* Rb2Nb2P2S11 [P2_1/m, no. 11]: r²SCAN+rVV10 field gradient Vzz (Nb) 7.17 ×10²¹ V/m², field gradient's asymmetry (Nb) 0.40, quadrupole coupling size (Nb) 55.5 MHz, highest NQR line (Nb) 9.13 MHz